AgMgSr (Pnma); DFT-LDA; electronic DOS in a window of about ±0.4 eV centered on the Fermi energy 0.577 states/eV per atom
Zr2ZnC (Cmcm), (001) surface, 4.5 Å film; AM05; E_vac − EF 2.97 eV